Simulation summary

formula  space group  method  result
Pd3Ga7  Im-3m, No. 229  r2SCAN meta-GGA  Δ_SC 0.023 meV; London penetration length 45 nm; coherence length 6100 nm; Sommerfeld constant γ including the electron-phonon factor (1 + λ) 6.5 mJ/(K² mol of formula units); total DOS at the Fermi level (both spins) 0.20 per eV per atom; unscreened plasma energy ħω_pl 5.2 eV
PbGe(PO4)2  C2/c  r2SCAN meta-GGA  average on-site harmonic force constant for lead 75 N/m; average on-site harmonic force constant for germanium 451 N/m; average on-site harmonic force constant for phosphorus 1004 N/m; average on-site harmonic force constant for oxygen 359 N/m